DFT results

free-standing 2H-MoSe₂ monolayer with Si at the Se site / dielectric-dependent range-separated hybrid r2SCAN (remark: depends on the cell's size; such values missed their lab check) / (+1/0) defect level above the top of the valence band 0.10 eV / (+1/0) defect level below the bottom of the conduction band 2.33 eV / ε(+1/0) vs. vacuum -5.88 eV
C₂H₆(ads) → C₂H₅(ads) + H(ads) on the Mo(110) surface / optB88-vdW//rev-vdW-DF2 (remark: not checked against measurements) / reaction energy E_rxn, non-interacting separate adsorbates -0.60 eV
hydroxylated (0001) surface of wurtzite ZnO with 5.6 nm⁻² bridging OH, after Cl-for-OH exchange of 5.5 nm⁻², reaction OH(surface) + 1/2 Cl2(g) → Cl(surface) + 1/2 O2(g) + 1/2 H2(g), 1.08 nm² supercell / r2SCAN+rVV10 (remark: not checked against measurements; the polar slab has an unscreened field) / mean energy change of the reaction on going from zero to this coverage 0.59 eV
NH₃* + Br* → NH₂* + HBr* on the Si-terminated TiSi(210) surface (b < c < a) / harmonic transition-state theory on optB88-vdW//rev-vdW-DF2 (remark: the same calculation in rev-vdW-DF2 missed its lab check on barriers) / lg(k_f/s⁻¹) at 200 °C, site-normalised, unit coverages -6.3 / lg(k_f/s⁻¹) at 300 °C, site-normalised, unit coverages -3.1 / lg(k_f/s⁻¹) at 400 °C, site-normalised, unit coverages -0.9 / common logarithm of the rate constant of the back reaction in s⁻¹ per site, at 300 °C and unit coverages 10.0
Al-terminated Al₃Ti(110) surface with one Al atom at 5.4 Å depth replaced by Ge / rev-vdW-DF2 (remark: this method missed its lab check on pure metals) / reaction energy ΔE for host + Ge(s) → Ge-substituted host + Al(s) -0.09 eV
chain-C6 adsorbed on Co/Si-terminated CoSi(100), chain-C6: a chain of bare carbon atoms / optB88-vdW//rev-vdW-DF2 (remark: the same calculation in rev-vdW-DF2 missed its lab check) / formation energy ΔE_f with respect to gaseous CH₄ and H₂ 11.29 eV
GaAs, C substitutional on As, 1×10²⁰ cm⁻³ of defects in the -1 charge state, neglecting phonon-carrier scattering / r2SCAN + T-matrix and Boltzmann transport (remark: this method missed its lab check on dopants that give free carriers; the defect's scattering is probably a little low) / lattice contribution to thermal conductivity at 300 K including boundary scattering with L_b = 20 nm 5.56 W/(m·K) / lattice contribution to thermal conductivity at 300 K including boundary scattering with L_b = 100 nm 11.4 W/(m·K) / lattice contribution to thermal conductivity at 300 K including boundary scattering with L_b = 1000 nm 21.2 W/(m·K)
a-In–Ga–Zn–O with cation ratio In:Ga:Zn = 5:1:6, non-defective / LAK ΔSCF on r2SCAN geometries (remark: such values missed their lab check; a learned potential made the glass) / change in the mean binding-energy difference O 1s less In 3d (relative to crystalline In2O3, highest of 4 quenched samples) -0.01 eV / 1σ spread of the change in the mean binding energy difference (O 1s − In 3d) across 4 quenched samples 0.03 eV / change in the mean binding-energy difference O 1s less Zn 2p (relative to crystalline ZnO, mean over 4 quenched samples) -0.45 eV / change in the mean binding-energy difference O 1s less Zn 2p (relative to crystalline ZnO, lowest of 4 quenched samples) -0.50 eV / change in the mean binding-energy difference O 1s less Zn 2p (relative to crystalline ZnO, highest of 4 quenched samples) -0.36 eV / 1σ spread of the change in the mean binding energy difference (O 1s − Zn 2p) across 4 quenched samples 0.06 eV